Computed values

Crystal  Symmetry  System  observed  Method  Remark  Theoretical electronic band gap [eV]
HgPb2S2Te  I4mm, no. 107  -  -  DFT-PBE  -  0.00
AlGa2Sb3  P3m1, no. 156  -  -  BLYP  doubtful: the gap is so narrow that the bands may be crossed or inverted  0.08
CsNbO3  Amm2, no. 38  -  -  GW (G0W0 from PBE)  -  5.83
α-GeTe  R3m, no. 160  (11-20) plane strained biaxially by +1.6%  unstrained GeTe (R3m): optical gap 0.5 eV  HSE03  -  0.45
ordered In0.5Al0.5As0.5Sb0.5  Pmm2, no. 25  -  -  rSCAN  -  0.58
P2Pt  C2/c, no. 15  -  -  DFT-PBEsol  -  0.00
AlHf2LiO6  Pmm2, no. 25  -  -  hybrid DFT (HSE06)  -  3.84
Si2GeO6  C2  +0.8% biaxial strain in the (010) plane  -  HSE06@PBE  -  6.43
ordered KCl0.5Br0.5  P4/mmm, no. 123  -  -  GW (G0W0 from PBE)  -  7.26
AsInNi2O6  R3, no. 146  in the InSbNi2O6 lattice  -  HSEsol  -  2.24
Mg3ZnO4  Pm-3m  at 5 GPa  -  HSE06@PBE  -  4.41
monoclinic HfO2  -  +3% axial strain in the [100] direction  unstrained HfO2 (monoclinic, P21/c): band gap 5.7 eV  HSE06@PBE  -  5.70